{"formula": "CuIr3Rh4", "sg": "C2/m", "xc": "r²SCAN", "computed band gap with spin-orbit coupling [eV]": 0.00}